aluminum indium gallium phosphide (AlIn2Ga2P5) (I-4m2, #119) | PET-OMAD-S (machine-learned potential) | formation energy: -0.34 eV/atom
NbWS2Se2 (P-6m2, #187) | vdW-DF (remark: doubtful) | density of states within about 0.4 eV of the Fermi level: 0.421 states/eV per atom
niobium selenide (Nb2Se3) (P21/m, #11) | r2SCAN+D3(BJ)-ATM | density of states within about 0.2 eV of the Fermi level: 0.455 states/eV per atom
LaIn3 intermetallic (Pm-3m, #221), (111) facet, d_slab = 8.3 Å | PBE | work function: 3.54 eV
MoSSe (P63mc, #186), 2D sheet, layer count 2 | PBE+D3(BJ) (remark: doubtful) | electron affinity: 3.59 eV
(110) B3 MgO surface, d_slab = 6.5 Å | PBEsol (remark: doubtful: it includes the strain energy of another functional's geometry) | surface energy: 1.37 J/m2; vs lab value: MgO (Fm-3m): surface energy = 1.2 J/m² (single crystal, solid-vapour)
scandium indium gallium nitride (ScInGaN3) (P3m1, #156), (11-20) facet, d_slab = 9.5 Å | PBE | ionization energy: 4.47 eV
sodium tantalum nitride (NaTaN2) (R-3m, #166), Vac_Na⁰, 28-atom simulation cell, with respect to the elemental phases | SevenNet-0+D3(BJ) (machine-learned potential) | formation energy: 2.73 eV
potassium silver indium selenide (KAgIn2Se2) (P-3m1, #164) | PBE | density of states within about 0.2 eV of the Fermi level: 0.241 states/eV per atom | shear modulus (Hill average): 14.94 GPa | Young's modulus (Hill average): 39.09 GPa | elastic constant C11: 49.70 GPa | elastic constant C12: 23.13 GPa | elastic constant C13: 26.53 GPa
ordered Ta0.5Nb0.5N (P-6, #174) | PBE | lattice constant a: 5.235 Å | lattice constant c: 5.838 Å | density: 10.85 g/cm³ | mean distance to the nearest neighbour: 2.088 Å | mean distance from Nb to its 6 nearest neighbours: 2.181 Å
TeSO6 (R-3, #148), Vac_Te⁰, 32-atom simulation cell, with respect to the elemental phases | MACE-MPA-0 (machine-learned potential) | formation energy: 8.08 eV
ilmenite CdSnO3 | r2SCAN | formation energy: -1.70 eV/atom
niobium nitride (Nb3N5) (Cmcm, #63), (001) facet, d_slab = 10.3 Å | PW91 | electron affinity: 3.76 eV
chromium manganese boride (CrMnB8) (C2/m, #12), (100) facet, d_slab = 8.1 Å | PBEsol | calculated band gap: 0.00 eV
cubic diamond (C), (111) facet, hydrogen-terminated film, 4.1 Å thick | r2SCAN | distance between the film's outermost nuclei other than H: 2.530 Å | shortest distance between two atoms other than H: 1.534 Å
Bi4S3Te3 (Cm) | LDA | formation energy: -0.27 eV/atom
ordered Sn0.5Si0.5 (F-43m, #216) | GFN1-xTB (tight binding) | bulk modulus: 64 GPa
Ga2Al3P5 (Cm) | r2SCAN | shortest distance between two atoms: 2.363 Å
(11-20) ordered Si0.5Ge0.5 surface (R3m, #160), hydrogen-terminated film, 13.9 Å thick | HSE06@PBE | ionization energy: 4.82 eV
BaPb3 intermetallic (R-3m, #166), (0001) facet, d_slab = 22.6 Å | PBE (remark: doubtful: it includes the strain energy of another functional's geometry) | surface energy: 0.36 J/m2
β-KBiS2, Vac_S⁰, 28-atom simulation cell, with respect to the elemental phases | PBEsol | formation energy: 2.19 eV
MgZnSi2O6 (R3) | PBE (remark: doubtful) | hole mass (harmonic mean over directions): 2.490 m_e
strontium calcium titanium oxide (SrCaTi2O6) (I-42m, #121) | PET-MAD-S 1.6 (machine-learned potential) | volume: 11.5 Å³/atom
InGaAsN (I212121, #24) | PBEsol | volume: 18.4 Å³/atom